Ge2Si3C2 in R3m, at 6 GPa by GGA-PBEsol -> calculated E$_{g}$ 0.0 eV